First-principles data

Task: estimate the DFT-r2SCAN result for a Ga atom (with a share of the trapped electrons; neighbours O at 1.85, 1.89 and 1.91 Å; nearest metal Ga at 2.57 Å; 1.72 Å from the defect) at an O vacancy (charge 0; the missing O was bonded to 1 In and 2 Ga; nearest metals Ga at 1.5 Å, Ga at 1.7 Å, In at 2.4 Å, In at 3.2 Å and Ga at 3.6 Å) in a-InGaZnO4 obtained at a quenching rate of 3 K ps⁻¹ (remark: such values missed their lab check; a learned potential made the glass).
Answer: ⁷¹Ga quadrupolar coupling constant C_Q 15.5 MHz and η (EFG) 0.36